Simulation summary

crystal  case  functional  remark  segregation energy relative to the equivalent site in bulk NiSi (negative if bound), most stable site [eV]
Ru substituting for Ni at the (101) twin boundary in MnP-type NiSi  0.99 solute atoms per nm²  r2SCAN meta-GGA  not checked against measurements; a lower structure may exist; the solute's site lies off the boundary plane  0.12